Computed values

amorphous SiO2 with 4.1 OH per nm², band of the C-H stretch of CH3 bonded to N (the higher in wavenumber of 2 such; 3 modes per cell) at the reacting site after the step O-H* + SiMe2(NMe2)2 → O-SiMe(NMe2)2* + CH4, 1.5 nm² cell by rev-vdW-DF2 (remark: such values missed their lab check in r2SCAN+rVV10; one small patch, and a learned potential made the glass; the product may have lower forms) -> harmonic wavenumber (intensity-weighted mean) 2960 cm-1
WF5(ads) on Si-terminated WSi2(112), tetragonal phase by detailed balance with unit sticking on optB88-vdW//rev-vdW-DF2 (remark: the same calculation in rev-vdW-DF2 missed its lab check on binding energies; some starts fell apart, so it may be short-lived) -> log10 of the desorption rate constant in s⁻¹ (200 °C) -7.2, log10 of the desorption rate constant in s⁻¹ (300 °C) -2.7, log10 of the desorption rate constant in s⁻¹ (400 °C) 0.4
Ge(100)-p(2×2) + 4.7 F/nm², adsorbed on the bare buckled-dimer surface, reaction F(g) → F(surface), 1.28 nm² cell by HSE06//r2SCAN+rVV10 (remark: r2SCAN+rVV10 missed its lab check on metals) -> mean reaction energy (from zero up to this coverage) -4.43 eV
beta-SiC, Er atom occupying a Si lattice site, charge -1, no free-carrier scattering, 1e20 defects/cm³, 300 K, relaxation-time approximation by r2SCAN + T-matrix and Boltzmann transport (remark: this method missed its lab check on dopants that give free carriers; the defect's scattering is probably a little low) -> phonon frequency (below which 50% of the heat is carried) 5.8 THz, phonon mean free path (below which 50% of the heat is carried) 84 nm
bare C54-TiSi2(001), Si atom (bonded to 4 Cl) of intact adsorbed SiCl4, coverage 0.64 per nm² by RPBE ΔSCF on r2SCAN+rVV10 geometries (remark: not checked against measurements; the thin slab distorts; the surface is metastable, as it has a lower form; at best metastable, as a reacted form is lower) -> core-level Si 2p3/2 binding-energy shift (relative to Si bonded to 4 Cl in gaseous SiCl4, after adding the adsorbate-free surface's work function) -3.08 eV
hexagonal ScRuP (space group P-62m, no. 189), r2SCAN structure by LAK + Boltzmann transport with a constant mean free path (remark: the same calculation in r2SCAN missed its lab check; so anisotropic that a polycrystal's value can lie far from the mean) -> ordinary weak-field Hall coefficient at 295 K (negative if electron-like) (field along a) -3.54 ×10⁻¹⁰ m³/C, ordinary weak-field Hall coefficient at 295 K (negative if electron-like) (field along c) 58.5 ×10⁻¹⁰ m³/C, ordinary weak-field Hall coefficient at 295 K (negative if electron-like) (averaged over directions) 17.1 ×10⁻¹⁰ m³/C
diamond cubic Si, defect pair of H in an interstitial position and a lattice vacancy, net spin 1 μB at charge 0 and 2 μB at charge -1 by DD-r2SCAN (remark: the spin is unsure; such values missed their lab check) -> emission width at 0 K (electron capture at charge 0) 0.12 eV
Al-terminated L12 Al3Sc(100) with a flat, clean surface, primitive surface cell by PBEsol + Boltzmann transport (remark: the same calculation in r2SCAN missed its lab check on pure metals) -> diffuseness 1 - p of electron scattering (share of drift momentum lost, 0 if specular) 0.014, added resistivity times thickness per surface of a thick film 0.37 μΩ cm nm, diffuseness 1 - p of electron scattering (share of drift momentum lost, 0 if specular) (before relaxation) 0.022, added resistivity times thickness per surface of a thick film (if it were fully diffuse) 26.62 μΩ cm nm
Mo(OH)* → MoO* + H* on Mo(110) by rev-vdW-DF2 (remark: this method missed its lab check) -> activation barrier from the adsorbed reactant 0.67 eV
B2 MgAg (space group Pm-3m) by DFT-PBEsol (remark: not checked against measurements) -> electron-phonon coupling constant λ 0.230, transport electron-phonon coupling constant λ_tr 0.243, logarithmic average phonon energy ω_log 12.2 meV
β-phase Si3N4 (0001) surface functionalized with NH2 at 6.0 groups/nm² and NH at 6.0 groups/nm², etch step (*N)2(*NH)GeF + HCl(g) → (*N)2GeClF···*NH2 (HCl adding across the Ge-N back bond (to *NH); Ge in place of the reacting Si atom), 1.50 nm² cell by HSE06-D3(BJ)//r2SCAN+rVV10 with a CCSD(T) cluster correction (remark: r2SCAN+rVV10 missed its lab check on barriers; a higher saddle may lie on the way; a proton is already shared or passed in the adsorbed state) -> activation barrier (from the adsorbed state) 1.28 eV
subsurface interstitial O under the Al-terminated γ-TiAl(110) surface, indices of the four-atom cell, 1.5 O atoms/nm², most stable site up to 2.15 Å deep by rev-vdW-DF2 -> largest displacement of a host atom 0.20 Å, strain energy of the host lattice 0.34 eV
gaseous ZnCl2 in the saturated vapor over solid ZnCl2, framework structure, space group P21/c, 12 formula units per primitive cell by rev-vdW-DF2 (remark: this method missed its lab check on differences between like compounds; melting and decomposition are ignored; this functional's sublimation energies depend on the pseudopotentials) -> mole fraction (at the temperature where the vapor pressure is 1 Torr) 1
interstitial H in amorphous In-Ga-Zn-O with an In:Ga:Zn atomic ratio of 3:2:1, 174-atom sample no. 8 by HISS (remark: a learned potential made the glass; the activation energy is too high, to judge by measurements) -> long-range migration barrier from the deepest site (charge +1) 1.19 eV
In(OH)2(H2O)-AsH2(aq), before any attack on the bond shown by the dash by B3LYP-D4/C-PCM -> In-As distance (bond to the leaving group) 2.590 Å
wurtzite GaN, As atom occupying a Ga lattice site, charge +2, no free-carrier scattering, averaged over directions by PBEsol (partly with r2SCAN force constants) + T-matrix and Boltzmann transport (remark: the same calculation in r2SCAN missed its lab check on dopants that give free carriers; the defect's scattering is probably a little low) -> threshold defect concentration (lowering the lattice thermal conductivity at 300 K by 10%) 2.5e+19 cm⁻³, threshold defect concentration (lowering the lattice thermal conductivity at 300 K by 50%) 5.8e+20 cm⁻³